Computed values

LaYTeS (R3m, rhombohedral) by r²SCAN+rVV10 => (ρλ)_max (worst transport axis) 195 ×10⁻¹⁶ Ω m²
LaMg2Sb2 (P-3m1, trigonal) by r²SCAN+rVV10 => (ρλ)_max (worst transport axis) 247 ×10⁻¹⁶ Ω m²
YInSn (Cmcm, orthorhombic) by r2SCAN => (ρλ)_max (worst transport axis) 22.8 ×10⁻¹⁶ Ω m²
Sc3Co5B2 (P4/mbm, tetragonal) by r2SCAN => (ρλ)_max (worst transport axis) 40.5 ×10⁻¹⁶ Ω m², degree of transport spin polarisation 6 %
Ba2PdAl7 (P-4m2, tetragonal) by r2SCAN => (ρλ)_max (worst transport axis) 32.4 ×10⁻¹⁶ Ω m²
La2Ni3IrSi4 (P-4m2, tetragonal) by r2SCAN => (ρλ)_max (worst transport axis) 39.8 ×10⁻¹⁶ Ω m²
ScZnInSn (Pmmm, orthorhombic) by r2SCAN => (ρλ)_max (worst transport axis) 12.0 ×10⁻¹⁶ Ω m²
LaCoCu (P21/c, monoclinic) by r2SCAN => (ρλ)_max (worst transport axis) 29.0 ×10⁻¹⁶ Ω m²
La2Ni3IrSb4 (P-4m2, tetragonal) by r2SCAN => (ρλ)_max (worst transport axis) 35.1 ×10⁻¹⁶ Ω m²
Ca2Au9Sn (R-3m, rhombohedral) by r2SCAN => (ρλ)_max (worst transport axis) 24.2 ×10⁻¹⁶ Ω m²
Cs3Ba2CeO6 (C2/m, monoclinic) by r2SCAN => (ρλ)_max (worst transport axis) 117 ×10⁻¹⁶ Ω m², degree of transport spin polarisation -100 %
LaNiGa11 (C2/m) by r2SCAN => (ρλ)_max (worst transport axis) 15.4 ×10⁻¹⁶ Ω m²
MnPd6Sb2 (C2/m) by r2SCAN => (ρλ)_max (worst transport axis) 21.3 ×10⁻¹⁶ Ω m²
Mn3Al5 (Cmmm, orthorhombic) by r2SCAN => (ρλ)_max (worst transport axis) 24.8 ×10⁻¹⁶ Ω m²
SrY3Ru (Pmma) by r2SCAN => (ρλ)_max (worst transport axis) 45.1 ×10⁻¹⁶ Ω m², degree of transport spin polarisation 1 %
Mg3RuPd2Sn3 (P-62m, hexagonal) by r2SCAN => (ρλ)_max (worst transport axis) 26.3 ×10⁻¹⁶ Ω m²
YScAg4 (P4/mmm) by r2SCAN => (ρλ)_max (worst transport axis) 21.2 ×10⁻¹⁶ Ω m²
Ba2LaPt (Amm2, orthorhombic) by r²SCAN+rVV10 => (ρλ)_max (worst transport axis) 45.3 ×10⁻¹⁶ Ω m², degree of transport spin polarisation -1 %
MnPt4CuGa2 (P4/mmm, tetragonal) by r2SCAN => (ρλ)_max (worst transport axis) 19.9 ×10⁻¹⁶ Ω m²
Cr2PtN (Pmmn) by r2SCAN => (ρλ)_max (worst transport axis) 543 ×10⁻¹⁶ Ω m²
Ca2Ag4Ga3Sn (P-4m2) by r2SCAN => (ρλ)_max (worst transport axis) 41.0 ×10⁻¹⁶ Ω m²
Sr2Zn3SnGe4 (P-4m2, tetragonal) by r2SCAN => (ρλ)_max (worst transport axis) 869 ×10⁻¹⁶ Ω m²
Fe3Co4Ir (P4/mmm) by r2SCAN => (ρλ)_max (worst transport axis) 9.48 ×10⁻¹⁶ Ω m², degree of transport spin polarisation 57 %
FrCo5Se8 (C2/m, monoclinic) by r2SCAN => (ρλ)_max (worst transport axis) 721 ×10⁻¹⁶ Ω m²